{"formula": "Pb4MgSe3Te2", "sg": "R-3m, rhombohedral", "xc": "PBEsol", "average volume per atom [Å³ per atom]": 29}
{"formula": "ordered NbSe0.5S0.5", "sg": "Cm, monoclinic", "case": "(001)-plane biaxial strain: +1%", "xc": "MS-B86bl", "electronic DOS in a window of about ±0.4 eV centered on the Fermi energy [states/eV per atom]": 0.645}
{"formula": "AgAu2CuIn2", "sg": "P3m1, trigonal", "xc": "LDA", "electronic DOS in a window of about ±0.2 eV centered on the Fermi energy [states/eV per atom]": 0.263}
{"formula": "RhCo2Ni", "sg": "Pmm2, orthorhombic", "case": "(001)-plane biaxial strain: +1.5%", "xc": "PBEsol+SOC", "electronic DOS in a window of about ±0.2 eV centered on the Fermi energy [states/eV per atom]": 1.036, "maximum site-projected spin moment [μB]": 1.785, "max. abs. orbital moment on a single atom [μB]": 0.080}
{"formula": "Cs3Au2I", "sg": "C2/m, monoclinic", "case": "C2/m ordering", "xc": "PBEsol", "average volume per atom [Å³ per atom]": 49}
{"formula": "SrPbCuO2F2", "sg": "Cmcm, orthorhombic", "xc": "LDA+U", "electronic DOS in a window of about ±0.4 eV centered on the Fermi energy [states/eV per atom]": 0.257}
{"formula": "ordered Na0.5Li0.5Sn2Cl5", "sg": "I422, tetragonal", "xc": "r2SCAN", "ρ_calc [g/cm^3]": 3.388, "mean nearest-neighbour (NN) spacing [Å]": 2.668, "a [Å]": 7.893, "unit-cell edge length c [Å]": 13.52, "mean bond length between the Na site and its 10 nearest neighbours [Å]": 3.387}
{"formula": "ordered Sr0.5Ca1.5RuGa", "sg": "Cm, monoclinic", "case": "[010], [100] shear strain component = +1.12%", "xc": "r2SCAN", "calculated band gap E_g [eV]": 0.0}